DFT results

When Re on Ta's site at the 1/2⟨111⟩ edge dislocation in Ta in Im-3m, cubic (b = 1/2⟨111⟩, line direction ⟨112⟩, slip plane (110), defect spacing of 8.0 Å along the line) is calculated with r2SCAN on PBEsol geometries (remark: this method missed its lab check), the binding energy to the dislocation (positive if they attract) is 0.09 eV.

We ran harmonic transition-state theory on r2SCAN+rVV10//rev-vdW-DF2 on the reaction Co(tmeda)Cl2* → Co(tmeda)Cl* + Cl* on Si-terminated CoSi2(111) precovered with 5.4 CH3 per nm² (1.49 nm² cell, tmeda: tetramethylethylenediamine) (remark: the same calculation in rev-vdW-DF2 missed its lab check on clean surfaces' barriers; the surface itself rearranges; the barrier may be too low, as DFT didn't follow the whole path; may be too fast, as any rise to the separated fragments isn't counted) and found that its log10 of the forward rate constant in s⁻¹ (200 °C) is 11.7, its log10 of the forward rate constant in s⁻¹ (300 °C) is 11.9 and its log10 of the forward rate constant in s⁻¹ (400 °C) is 11.9.

When the reaction TiCpCl3* → Ti(cyclo[CCHCHCHCH])Cl3* + H* on Si-terminated C54-TiSi2(111) precovered with 3.3 (Cp) per nm² (A = 1.82 nm²) is calculated with rev-vdW-DF2 (remark: a lower path may have been missed), the C-H distance in the transition state (breaking bond) is 1.31 Å, the magnitude of the transition state's imaginary frequency (rigid slab) is 301 cm-1, the net Bader charge on the adsorbate in the transition state is -1.10 e and the zero-point correction to the forward barrier is -0.19 eV.

We ran HSE06 ΔSCF on r2SCAN geometries on a pair made of the O vacancy and a substitutional Ga impurity at the Zr site (VO–GaZr) in baddeleyite (ZrO2) (charge -3, on the O site with 3 Zr at 2.05 to 2.16 Å, atom: Zr with 6 O at 2.08 to 2.24 Å and 1 Ga at 2.75 Å, 2.1 Å from the defect) (remark: such values missed their lab check, which had only other elements) and found that its core-level Zr 3d binding-energy shift (relative to the perfect crystal) is -2.37 eV.

When a free-standing (101) slab of tetragonal (P42/nmc) Hf0.5Zr0.5O2 with 6 cation layers (indexed with a 3.6 × 3.6 × 5.2 Å unit cell, Hf and Zr alternating plane by plane, unpassivated faces, 2 Lu at Hf sites plus 1 vacant O site per 45 Å² cell, dopants in the next-to-outermost cation layer) is calculated with r2SCAN+rVV10 (remark: this method missed its lab check; the doped film is only metastable with the dopants in the middle; includes a rearrangement of a face with the dopants in the middle), the segregation energy from the film's middle (negative if favorable) is -0.511 eV per Lu.

We ran ωB97M-V//ωB97X-D3(BJ) on the reactant complex of the gas-phase protolysis MoO2(acac)2 + HN(CH3)2 → MoO2(N(CH3)2)(acac) + Hacac (singlet; Hacac: acetylacetone (enol), acac: acetylacetonate) (remark: not checked against measurements) and found that its enthalpy at 298 K relative to the separated reactants is -32.3 kJ/mol.

We ran r2SCAN+rVV10 on a short-circuited capacitor of tetragonal P4mm PbZr0.5Ti0.5O3(001) with Rh-terminated RhAl(001) electrodes (17 cation planes thick, ending in (Zr,Ti)O2, ordered alloy, CsCl-type RhAl strained to fit the film, abrupt single-domain model, planes counted from the interface that the polarization points away from) (remark: not checked against measurements; the electrode is strained by up to 5.2%) and found that its out-of-plane polar cation-anion offset in cation plane 1 is 0.30 Å, its out-of-plane polar cation-anion offset in cation plane 2 is 0.37 Å, its out-of-plane polar cation-anion offset in cation plane 3 is 0.31 Å, its out-of-plane polar cation-anion offset in cation plane 4 is 0.41 Å, its out-of-plane polar cation-anion offset in cation plane 5 is 0.31 Å and its out-of-plane polar cation-anion offset in cation plane 6 is 0.41 Å.

When gaseous Zr(OMe)4(PH3) (name: tetramethoxo(phosphine)zirconium) is calculated with ωB97M-V without VV10//ωB97X-D3(BJ) (remark: not checked against measurements), the mean static electronic polarizability is 21.3 Å³.

When atomic Al adsorbed on Al/Co-terminated CoAl(110) precovered with 7.7 Al(CH3) per nm² (A = 0.91 nm²) is calculated with optB88-vdW//rev-vdW-DF2 (remark: the same calculation in rev-vdW-DF2 missed its lab check on clean surfaces), the formation energy (against Al(s)) is 0.23 eV and the change in adsorption energy from the clean surface (positive if weaker) is 0.83 eV.

When the recoil ejection of SO2 from the surface of monolayer of MoS2, then modified (added O: 11.5 per nm²) (kick along the outward normal to the group SO2 as a whole, which has 2 S-O bonds to the surface and whose S lies 3.55 Å below the highest atom, 1.40 nm² cell at 0 K, one trajectory after a recoil of 2.747 eV, the departing fragment being the kicked atoms with any ligands that hung on them, less any that have broken away) is calculated with r2SCAN molecular dynamics (remark: may be off, as the trajectory didn't conserve energy well), the kinetic energy of the departing fragment along the normal (at 20.04 fs) is 1.57 eV, the kinetic energy of the departing fragment along the normal (at 50.04 fs) is 0.51 eV, the kinetic energy of the departing fragment along the normal (at 98.04 fs) is 0.23 eV, the kinetic energy of the departing fragment along the normal (at 161.04 fs) is 0.22 eV, the kinetic energy of the departing fragment along the normal (at 227.04 fs) is 0.20 eV and the kinetic energy of the departing fragment along the normal (at 302.03 fs) is 0.15 eV.

When a pair made of the O vacancy and a substitutional N impurity at the O site (VO–NO) in monoclinic Ga2O3 (first O site 3-coordinate by Ga, mean 1.91 Å, second O site 4-coordinate by Ga, mean 2.01 Å, spin-only moments 0 μB (charge +1) and 1 μB (charge 0), charge +1 in a higher-lying local minimum) is calculated with DD-r2SCAN (remark: one charge is never the lowest (negative U); one vibration describes it poorly; the host also self-traps holes; such values missed their lab check), the emission width at 0 K (hole capture at charge 0) is 0.49 eV.

When a substitutional vanadium impurity at the Si site in zinc-blende SiC (3C polytype, charge -1, spin 1, about Td symmetry, nucleus: Si with 4 C at 1.85 to 1.90 Å, 3.09 Å from the atom with the most spin, mean of 12 alike) is calculated with PBEsol on HSE06 geometries (remark: not a gapped ground state in this method), the net spin on the atom (in its Voronoi cell) is 0.012 electrons.